First-principles data

According to r2SCAN, Ti2MoRu in P4/mmm, no. 123 has a mean density of states in a window of roughly ±0.4 eV centred on EF of 0.836 states/eV per atom.

According to LDA, lead incorporated on the indium sublattice in Pd7In in Fm-3m, no. 225 (1 out of 4) has a mean density of states in a window of roughly ±0.4 eV centred on EF of 1.142 states/eV per atom.

According to r2SCAN, chlorine incorporated on the iodine sublattice in a sheet of Au2BrI (1 out of 9) (remark: doubtful) has an electron affinity of 2.89 eV.

According to SevenNet-l3i5 (machine-learned potential), ZnCd3SSeTe2 in Pm, no. 6 has a transverse sound velocity vt of the polycrystalline aggregate of 1.666 km/s and a Debye temperature from elastic constants of 178.9 K.

At the r2SCAN level, CaNi4Sn2 in I4/mcm shows a mean density of states in a window of roughly ±0.4 eV centred on EF of 0.642 states/eV per atom.

According to r2SCAN+D3(BJ)-ATM, a neutral Ti vacancy (site 2 of 4) in Ti4V2C3N3 in P4mm (48-atom cell, from the pure elements) has a defect formation enthalpy ΔHf of 6.54 eV.

According to MACE-MPA-0 (machine-learned potential), La3AlGa4SnO14 in P3, no. 143 has a bulk modulus of 122 GPa.

According to r2SCAN+rVV10, a neutral missing ruthenium atom in ScRuNiSi2 in I-4m2, no. 119 (25-atom supercell) has a mean density of states in a window of roughly ±0.4 eV centred on EF of 0.439 states/eV per atom.